When Sm2SCl4 (C2/c) is calculated with DFT (r2SCAN), the bulk elastic modulus is 53 GPa. We ran DFT (r2SCAN) on Mg4ZrN4 (P-1) and found that its bulk elastic modulus is 113 GPa. We ran DFT (r2SCAN) on platinum(IV) pyrophosphate (PtP2O7) (P21/c) and found that its bulk elastic modulus is 90 GPa. When TiNi2Cu (Pmmn) is calculated with DFT (r2SCAN), the bulk elastic modulus is 194 GPa. When LiZnPO4 (Pna21) is calculated with DFT (r2SCAN), the bulk elastic modulus is 58 GPa. We ran DFT (r2SCAN) on ScHf6N8 (Fm-3m) and found that its bulk elastic modulus is 254 GPa. When Ba2AuSe (Pmmn) is calculated with r2SCAN+rVV10, the bulk elastic modulus is 34 GPa. We ran r2SCAN+U on NiScO(BO3) (Pmc21) and found that its bulk elastic modulus is 163 GPa.